Computed values

At the PBE0-D3(BJ)//ωB97X-D3(BJ) level, the gas-phase dissociative ionization e⁻ + TaCl2(NMe2) → TaCl(NMe2)⁺ + Cl + 2 e⁻ (remark: not checked against measurements; a ground state's spin is unsure) shows a thermochemical threshold energy at 0 K of 11.35 eV.
At the PBE0-D3(BJ)//ωB97X-D3(BJ) level, the gas-phase EI fragmentation pathway CF$_{3}$SF$_{5}$ + e⁻ → SF$_{4}$CF$_{3}$ + F⁺ + 2e⁻ (parent molecule: trifluoromethylsulfur pentafluoride) (remark: not checked against measurements) shows a thermochemical threshold energy at 0 K of 21.57 eV.
According to B2GP-PLYP-D3(BJ)//ωB97X-D3(BJ), dissociative electron ionisation of an isolated SiFClI$_{2}$ molecule into SiClI$_{2}$⁺, atomic fluorine and 2 outgoing electrons (remark: not checked against measurements) has a thermochemical threshold energy at 0 K of 13.55 eV.
According to r²SCAN-D4//ωB97X-D3(BJ), dissociative electron ionisation of an isolated HfCl$_{3}$(NH$_{3}$) molecule into HfCl$_{2}$(NH$_{3}$)⁺, atomic chlorine and 2 outgoing electrons (remark: not checked against measurements) has a thermochemical threshold energy at 0 K of 11.16 eV.